* gaseous Mo(vinyl)F5, name: pentafluoro(vinyl)molybdenum: PBE0-D3(BJ)//ωB97X-D3(BJ) (remark: not checked against measurements) vertical ionization energy 11.11 eV, adiabatic ionization energy (AIE) including structural rearrangement of the cation 8.33 eV, vertical first electron affinity 3.01 eV, AEA 3.59 eV, VDE (anion) 4.01 eV
* cubic Zr3Al (Pm-3m), interstitial Cl atom: LAK + defect scattering theory (remark: not checked against measurements) residual resistivity per atomic percent in the dilute limit 34.5 μΩ cm per at.%
* short-circuited W(110)/Hf0.5Zr0.5O2(001)/W(110) capacitor with a polar Pca2_1 film, 8 cation planes thick, ordered alloy, bcc W strained to fit the film, abrupt single-domain model, polarization counted from cubic fluorite, with Ta in place of all the outermost cations and 1/2 O added for each outermost cation at its top interface, polarized away from the top interface: r2SCAN+rVV10 (remark: not checked against measurements) change in conduction band offset at the top electrode relative to the stoichiometric interface 0.33 eV
* gas-phase reaction InCp + NH3 → In(NH2) + CpH: PBE0-D3(BJ) magnitude of the imaginary vibrational frequency at the first-order saddle point 511 cm-1, N···H separation in the TS structure for the bond undergoing scission 1.584 Å, In···C separation in the TS structure for the bond undergoing scission 3.612 Å, TS C-H bond distance (bond being made) 1.236 Å, TS In-N bond distance (bond being made) 2.193 Å
* 4H-SiC, Ca-on-C substitution, site 2b, first coordination shell 4 × Si, average site–Si distance 1.88 Å: DFT-r2SCAN (remark: the spin is unsure) unpaired-spin count for q = +4 0.0, unpaired-spin count for q = +3 1, unpaired-spin count for q = +2 0.0, unpaired-spin count for q = +1 1, unpaired-spin count for q = -1 1, unpaired-spin count for q = -2 0.0
* anatase TiO2, Pb-on-Ti substitution, atoms exchanged with reservoirs of the pure elements: rev-vdW-DF2 with HSE06 band edges (remark: not checked against measurements) formation energy (EF = Eg/2) 8.06 eV, stable charge state q at midgap EF 0.00 e
* COOH adsorbed on Co(0001): rev-vdW-DF2 shortest interfacial O–Co bond, adsorbate O to surface Co 2.12 Å, shortest interfacial C–Co bond, adsorbate C to surface Co 1.85 Å, longest oxygen-carbon bond length in the adsorbate 1.33 Å, internal O-H bond length of the adsorbate 0.98 Å
* amorphous In-Ga-Zn oxide (In:Ga:Zn = 1:1:4), O atom (neighbours Ga at 1.83 Å (which has 4 O), Zn at 1.98 Å (4 O), In at 2.14 Å (5 O)), defect-free, quenched sample 3, 1 eV broadening, energy scale calibrated to ZnO's measured peak: r2SCAN with a full core hole (remark: such values missed their lab check; a learned potential made the glass) O K-edge XANES onset energy at σ = 0.25 Mb 531.95 eV, intensity-weighted mean energy of the O K-edge absorption (528–548 eV) 538.43 eV, X-ray absorption peak energy Ep (O K edge, 1st of 5 peaks) 533.5 eV, absorption peak position E_peak at the O K edge (peak 2 of 5) 535.3 eV, energy position of peak 3 of 5 in the O K-edge absorption spectrum 537.7 eV, energy of the 4th of 5 peaks in the oxygen K-edge X-ray absorption spectrum 540.6 eV
* In2O3 in the amorphous phase, In atom (with a share of the trapped electrons; neighbours O at 2.18, 2.19, 2.20 and 2.25 Å; nearest metal In at 3.04 Å; 2.29 Å from the defect) at interstitial H (charge -1; as a hydroxyl; nearest metals In at 2.3 Å, In at 2.6 Å, In at 2.7 Å, In at 2.8 Å and In at 3.0 Å): r2SCAN ΔSCF (remark: not checked against measurements; a learned potential made the glass; it may ionize in a larger cell; metals trap two of the electrons, and in HSE06 such forms are almost never as stable as charge +1; includes a lasting rearrangement of the glass; without the cell's charged background, about 0.2 eV higher per unit of positive charge) In 3d core-level binding energy shift relative to the In average in the defect-free film 0.04 eV
* reaction TaF5(g) + 5 [Al(CH3)2Cl]2(g) → Ta(s) + 5 Al(CH3)2F(g) + 5 Al(CH3)Cl2(g) + 5 CH3(g): RPBE//rev-vdW-DF2 (remark: this method missed its lab check, putting depositions too far uphill) reaction energy (electronic) 12.37 eV, Gibbs free energy of reaction at 200 °C and 1 bar partial pressure of each gas 4.39 eV, Gibbs free energy of reaction at 300 °C and 1 bar partial pressure of each gas 2.90 eV, Gibbs free energy of reaction at 400 °C and 1 bar partial pressure of each gas 1.43 eV
* the gas-phase dissociative ionization e⁻ + Ta(NtBu)F3 → Ta(NtBu)F2 + F⁺ + 2 e⁻: B2GP-PLYP-D3(BJ)//ωB97X-D3(BJ) (remark: not checked against measurements) thermochemical threshold at 0 K 23.87 eV
* pair of neutral Sr and Zr atoms in vacuum, lowest-energy state found, zero impact parameter, as a function of c.m. collision energy: scalar-relativistic ωB97M-V (remark: not checked against measurements) internuclear separation at closest approach for E = 1000 eV 0.644 Å, internuclear separation at closest approach for E = 3000 eV 0.4619 Å
* gas-phase bond fission of RuS2 yielding RuS + S: r2SCAN-D4//ωB97X-D3(BJ) (remark: not checked against measurements; a ground state's spin is unsure) bond dissociation energy D_0 4.00 eV
* dissociative ionization of gas-phase MoBr2 by electron impact to give MoBr⁺ + Br + 2e⁻: ωB97M-V//ωB97X-D3(BJ) (remark: not checked against measurements) thermochemical threshold at 0 K 11.17 eV
* alpha-Al2O3 (R-3c), complex of a Cl-on-O substitution and a missing O atom, at the energy minimum of the migration path: DFT-r2SCAN (remark: a rival form or path lies close; the pair may not be bound; not checked against measurements) relaxation volume for q = +3, EF at the VBM 18.0 Å^3, trace of the relaxation volume tensor for q = +3, EF at the CBM 41.8 Å^3
* a-In–Ga–Zn–O with cation ratio In:Ga:Zn = 4:2:3, O atom (bonded to 2 In and 1 Ga; 2.74 Å from the defect) at an O vacancy (charge 0; the missing O was bonded to 1 In and 2 Ga; nearest metals Ga at 1.5 Å, In at 1.7 Å, Ga at 2.9 Å, In at 3.0 Å and Zn at 3.2 Å): LAK on r2SCAN geometries (remark: such values missed their lab check; a learned potential made the glass) ¹⁷O quadrupole coupling constant (C_Q) 4.36 MHz